Computed values

Q: What does HSE give for K2(SH)(SeH) (Pm, no. 6)?
A: The theoretical band gap is 4.0 eV.

Q: What does r²SCAN give for Y2B3C2 (Cmmm, no. 65)?
A: The elastic constant (C44) is 14.1 GPa, the elastic constant (C55) is 138 GPa and the elastic constant (C66) is 7.0 GPa.

Q: What does r²SCAN give for Mg5AgGa6 (Immm)?
A: The reflectance (450 nm) is 76 %, the reflectance (550 nm) is 75 %, the reflectance (633 nm) is 69 % and the reflectance (650 nm) is 68 %.

Q: What does r²SCAN+rVV10 give for AuSnSb2 (Cmmm, no. 65)?
A: The states at Fermi level with spin-orbit coupling is 0.44 per eV per atom.